r2SCAN run on AlSb [F-43m], S on Sb's site at the Sb core of the 30° Shockley partial, Burgers vector 1/6⟨112⟩, line along ⟨110⟩, glide plane (111), core structure: glide set, with its core atoms paired along the line, one defect per 17.5 Å of line finished: distance from S to its nearest atom (at the core, charge -1) = 2.34 Å, Löwdin charge of S (at the core, charge -1) = -0.34 e, distance of its best site from the core's centre (charge -1) = 1.1 Å, excess Voronoi volume of its best site in the clean core (charge -1) = 8.3 %
PBEsol run on columbium [Im-3m, no. 229], sulfur replacing niobium at the pure screw (1/2)⟨111⟩ dislocation, b = 1/2⟨111⟩, line direction ⟨111⟩, defect spacing of 8.5 Å along the line finished: distance from S to its nearest atom (in the bulk) = 2.50 Å, Löwdin charge of S (in the bulk) = -0.10 e